First-principles data

Compound; Symmetry; Functional; Result
TaMoCo3Cu; R3m; WC; net magnetic moment 0.63 μB per atom
Al₇CaSr₂; P-4m2; DFT (PBEsol); formation energy -0.16 eV per atom